Computed values

According to DFT (r2SCAN), a Mo3Hf gate electrode on amorphous ZrO2 (remark: a learned potential made the glass; this method failed a lab check: effective work function on HfO₂) has an effective work function (EWF) of 3.921 eV.
At the r²SCAN+rVV10 with HSE06 band edges level, Fm-3m InTe(110)/F-43m DyNiSb(110) (remark: this method failed a lab check: a barrier's change between two metals on one substrate; 4f levels left out) shows an electron injection barrier of 0.07 eV and a hole injection barrier of 0.36 eV.